Formula	Space group	Method	Formation energy per atom [eV per atom]
As<sub>4</sub>Te<sub>3</sub>	R-3m, #166	DFT (PBEsol)	0.0
Pb5MgSe6	C2/m	PET-OMat-S (machine-learned potential)	-0.7